According to LDA on r2SCAN+rVV10 geometries, a vacuum-separated HfO2 (101) slab containing 5 cation planes and constructed from the tetragonal structure (space group P42/nmc) (indexed on a 3.6 × 3.6 × 5.2 Å cell, with 3 H2O taken up on each face per 45 Å² cell) (remark: not checked against measurements; it may have no barrier to the lower form; only metastable) has an energy with respect to the bulk monoclinic (P21/c) phase and isolated H2O at 0 K of 53.3 meV per cation.
According to one-shot HSE06 on r2SCAN+rVV10 orbitals and geometries, a free-standing (100) slab of monoclinic (P21/c) Hf0.5Zr0.5O2 with 6 cation layers (Hf and Zr in alternate planes, with 1 H2O taken up on each face per 27 Å² cell) (remark: not checked against measurements) has an energy with respect to the bulk monoclinic (P21/c) phase and isolated H2O at 0 K of 210.1 meV per cation.
According to r2SCAN on r2SCAN+rVV10 geometries, a free-standing (100) film of 6 cation layers cut from non-polar orthorhombic (Pbcn) ZrO2 (indexed on a 5.0 × 5.6 × 5.2 Å cell, with 2 H2O taken up on each face per 29 Å² cell) (remark: not checked against measurements; the Pbcn crystal isn't quite a minimum) has an energy with respect to the bulk monoclinic (P21/c) phase and isolated H2O at 0 K of 77.1 meV per cation.